We ran MS-PBEl on InGeS3 (C2/m) (remark: doubtful: it includes the strain energy of another functional's geometry) and found that its formation energy per atom is -0.32 eV per atom. When Zr$_{5}$O$_{8}$ (R-3m) is calculated with r2SCAN, the formation energy per atom is -3.23 eV per atom. When HfPd$_{3}$Co$_{3}$Ge$_{4}$ (Pm) is calculated with WC (remark: doubtful: it includes the strain energy of another functional's geometry), the formation energy per atom is -0.37 eV per atom. When Ir$_{3}$RuLa$_{2}$ (P6$_{3}$/mmc) is calculated with r2SCAN, the formation energy per atom is -0.61 eV per atom. We ran optB88-vdW on a 2D slab of NbMoVS$_{6}$ (Cm) (1 layer) (remark: doubtful: it includes the strain energy of another functional's geometry) and found that its formation energy per atom is -1.02 eV per atom. When Ta2MoWS8 (Pmm2) is calculated with HSE06+D3(BJ), the formation energy per atom is -1.15 eV per atom. When Sn$_{2}$W$_{2}$TeS$_{7}$ (P1) is calculated with rVV10, the formation energy per atom is -0.36 eV per atom. When Ni$_{3}$CuPdSc (R3m) is calculated with LDA (remark: doubtful: it includes the strain energy of another functional's geometry), the formation energy per atom is -0.36 eV per atom. When Hf$_{2}$Cu$_{4}$Se$_{5}$S (Pm) is calculated with r2SCAN, the formation energy per atom is -0.88 eV per atom. We ran MACE-MPA-0+D3(BJ) (machine-learned potential) on SnGe$_{2}$SiTe$_{4}$S$_{4}$ (P2) and found that its formation energy per atom is -0.23 eV per atom. When Cu$_{2}$Ni$_{3}$Ir (P-3m1) is calculated with LDA (remark: doubtful: it includes the strain energy of another functional's geometry), the formation energy per atom is 0.05 eV per atom. We ran rMS-RPBEl on RhLaPF (P4/nmm) (remark: doubtful: it includes the strain energy of another functional's geometry) and found that its formation energy per atom is -2.11 eV per atom. When RhIr$_{3}$P$_{8}$ (P1) is calculated with HSE06, the formation energy per atom is -0.90 eV per atom. We ran MACE-MPA-0 (machine-learned potential) on Co4Ag4CuRu3 (Cm) and found that its formation energy per atom is 0.48 eV per atom. We ran LAK on SnGe14Si (P3m1) (remark: doubtful: it includes the strain energy of another functional's geometry) and found that its formation energy per atom is 0.06 eV per atom. We ran rMS-RPBEl on ScYGe$_{2}$ (Pmc2$_{1}$) (remark: doubtful: it includes the strain energy of another functional's geometry) and found that its formation energy per atom is -0.88 eV per atom. We ran TM on Sn$_{2}$VTiS$_{8}$ (P2/m) (remark: doubtful: it includes the strain energy of another functional's geometry) and found that its formation energy per atom is -0.80 eV per atom. When Cd3O2S (Cc) is calculated with r2SCAN+rVV10 (remark: doubtful: it includes the strain energy of another functional's geometry), the formation energy per atom is -1.04 eV per atom. When Au$_{3}$Sb$_{2}$ (P-3m1) is calculated with HSE06 (remark: doubtful: it includes the strain energy of another functional's geometry), the formation energy per atom is 0.08 eV per atom. When InAu$_{2}$Sr (P6$_{3}$/mmc) is calculated with WC (remark: doubtful: it includes the strain energy of another functional's geometry), the formation energy per atom is -0.59 eV per atom. When Cd2HgO3 (R-3m) is calculated with r2SCAN+D4, the formation energy per atom is -1.01 eV per atom. When AlGa$_{2}$Co$_{3}$ (P4/mmm) is calculated with HSE06 (remark: doubtful: it includes the strain energy of another functional's geometry), the formation energy per atom is -0.20 eV per atom. When Ag$_{2}$BaGeSe$_{4}$ (I-42m) is calculated with r2SCAN, the formation energy per atom is -0.85 eV per atom. We ran r2SCAN on Sn$_{2}$Pb$_{3}$Se$_{4}$Te (R3m) and found that its formation energy per atom is -0.53 eV per atom. We ran PBEsol on CoRhSb4 (Pc) and found that its formation energy per atom is -0.35 eV per atom. When scheelite zirconium orthogermanate is calculated with r2SCAN, the formation energy per atom is -2.85 eV per atom. We ran r2SCAN on Ag2TeS3 (Cc) and found that its formation energy per atom is -0.11 eV per atom. When NiPdPt$_{2}$Fe$_{2}$ (Cm) is calculated with r2SCAN, the formation energy per atom is -0.25 eV per atom. We ran HSE06 on Al$_{6}$ZrSc$_{2}$ (P6/mmm) (remark: doubtful: it includes the strain energy of another functional's geometry) and found that its formation energy per atom is -0.52 eV per atom. When Pb$_{2}$Be$_{2}$PAs$_{3}$ (C2) is calculated with HSE06, the formation energy per atom is -0.09 eV per atom. When RbGaPH (P3m1) is calculated with r2SCAN, the formation energy per atom is -0.47 eV per atom. We ran HSE06 on TaMo6 (I4/mmm) (remark: doubtful: it includes the strain energy of another functional's geometry) and found that its formation energy per atom is -0.09 eV per atom.